crystal; case; theory; remark; result
silicon (111) surface with one CH3 bonded to every outermost atom; F atom (bonded to C of the surface) of reacted ClF3 (split into ClF (with no bond to the surface), CH3F (with CH3 from the slab, with no bond to the surface) and F (on Si)), coverage 0.87 × 10¹⁴ cm⁻²; r2SCAN ΔSCF on r2SCAN+rVV10 geometries; "not checked against measurements; other products may be lower; less sure, as electrons probably drifted into a level that the hole pulls down"; "core-level F 1s binding-energy shift (relative to F bonded to Cl in gaseous ClF3, a mean over 3 such atoms) -1.70 eV; final-state (screening) part of the F 1s shift (relative to F bonded to Cl in gaseous ClF3, a mean over 3 such atoms) -0.41 eV"
hydroxylated m-HfO2(001) at a bridging OH coverage of 7.6 nm⁻²; "F atom (in F5Mo; bonded to Mo, and to Hf of the surface) of reacted MoF6 (split into F5MoO (with O from the slab, on Hf) and F (on Hf)), coverage 0.95 × 10¹⁴ cm⁻²"; HSE06 ΔSCF on r2SCAN+rVV10 geometries; "not checked against measurements; other products may be lower"; core-level F 1s binding-energy shift (relative to F bonded to Mo in gaseous MoF6) -3.30 eV
clean monoclinic ZrO2(-111) slab; "F atom (bonded to C; one of 5 alike) of intact adsorbed hexafluoroacetylacetone (enol), coverage 0.75 × 10¹⁴ cm⁻²"; PBEsol ΔSCF on r2SCAN+rVV10 geometries; "not checked against measurements; at best metastable, as a reacted form is lower"; core-level F 1s binding-energy shift (relative to F bonded to C in gaseous Hhfac, a mean over 5 such atoms) -1.40 eV
clean (110) surface of molybdenum; "F atom (bonded to 3 Mo of the surface; one of 2 alike) of reacted hexafluorobutadiene (split into C4F4 (on Mo) and 2 × F (on Mo)), coverage 0.89 × 10¹⁴ cm⁻²"; PBEsol ΔSCF on r2SCAN+rVV10 geometries; "not checked against measurements; other products may be lower"; core-level F 1s binding-energy shift (relative to F bonded to C in gaseous C4F6, a weighted mean over 6 such atoms, after adding the adsorbate-free surface's work function) -4.82 eV
clean α-Al2O3(0001); "F atom (in F4W; bonded to W, and to Al of the surface; one of 2 alike) of the adsorbed product of the step WF5* → WF4* + F* (earlier: WF6 dissociates at its bond to F), coverage 0.73 × 10¹⁴ cm⁻²"; PBEsol ΔSCF on r2SCAN+rVV10 geometries; "not checked against measurements; the product may have lower forms"; core-level F 1s binding-energy shift (relative to F bonded to W in gaseous WF6) -1.67 eV